crystal & space group & system & theory & remark & result \\
\hline
orthorhombic Y$_2$Ni$_3$ & Cmce & (110) surface plane, film thickness 8.8 Å & r2SCAN meta-GGA & - & workfunction 3.4 eV \\
hexagonal Sr$_2$Pt$_3$Zn$_6$ & P$\bar{6}$2m & (10$\bar{1}$0) surface plane, film thickness 13.3 Å & SG4 & - & workfunction 3.1 eV \\
orthorhombic GaAl$_2$BP$_4$ & Amm2 & Al-site Zn (Zn$_\text{Al}$), site fraction 1/8 & DFT (PBEsol) & - & substitution energy 1.1 eV \\
trigonal La$_3$NiAl$_5$ & P31m & Al-site Sn (Sn$_\text{Al}$) (9-fold site), site fraction 1/15 & HSE06 hybrid DFT & doubtful: it includes the strain energy of another functional's geometry & substitution energy -0.7 eV \\
triclinic ordered Hf$_{0.5}$Zr$_{0.5}$Ta$_2$AlC$_4$ & P1 & - & DFT (PBEsol) & - & DOS within ~0.4 eV of E$_F$ 0.190 states/eV per atom; energy relative to the composition-weighted average of HfTa$_2$AlC$_4$ and ZrTa$_2$AlC$_4$ in their P1 forms 0.181 meV atom⁻¹ \\
rhombohedral MgTi$_2$O$_4$ & R3m & - & DFT-LDA & - & DOS within ~0.4 eV of E$_F$ 0.434 states/eV per atom \\
trigonal ZrTiSnS$_6$ & P3m1 & neutral Ti monovacancy (V$_\text{Ti}$), 36-atom simulation cell & rVV10 & doubtful: the moment doesn't fit the electron count, so bands are partly filled on this k-mesh & calculated ε(lowest unoccupied) − ε(highest occupied) 0.000 eV \\
orthorhombic PdF$_4$ & Fdd2 & (100) surface plane, film thickness 13.8 Å & r2SCAN meta-GGA & doubtful: it includes the strain energy of another functional's geometry & γ$_{surf}$ 1.1 J m-2 \\
trigonal TiNbAlC & P$\bar{3}$m1 & neutral Nb monovacancy (V$_\text{Nb}$), 32-atom simulation cell & DFT (PBEsol) & - & DOS within ~0.4 eV of E$_F$ 0.426 states/eV per atom \\
cubic SnCoGe & F$\bar{4}$3m & Ge-site As (As$_\text{Ge}$), site fraction 1/8 & optPBE-vdW & - & DOS within ~0.4 eV of E$_F$ 0.600 states/eV per atom \\
AgCuNiSn & R-3m & neutral Sn vacancy (next to 2 Cu and 6 Ni), 32-atom cell, from the pure elements & r2SCAN+rVV10 & - & formation energy E$_f$ 1.2 eV \\
tetragonal VPt$_4$ & I4/m & (100) surface plane, film thickness 9.2 Å & DFT (PBEsol) & - & DOS within ~0.2 eV of E$_F$ 0.904 states/eV per atom \\
Tl2Cr2PbO8 & R-3m & Co substituting for Cr, 1 in 4 & PBEsol+U & - & net μ$_{spin}$ per cell 1 μB; largest local magnetic moment (spin contribution) 0.362 μB \\
tetragonal TiMnTe$_8$ & P422 & - & HSE06 hybrid DFT & doubtful: it relaxed to a cell whose proportions differ from the given one's by over 8% & calculated energy gap 0.0 eV \\
orthorhombic GaBAsSb & Pmm2 & neutral Sb antisite on the Ga site (Sb$_\text{Ga}$), 32-atom host supercell, chemical potentials taken from the elemental phases & DFT (PBEsol) & - & formation energy E$_f$ 2.3 eV \\
monoclinic SnPtS$_3$Se & Cm & nanosheet, 2 monolayers & r2SCAN+D3(BJ) & doubtful & EA 4.9 eV \\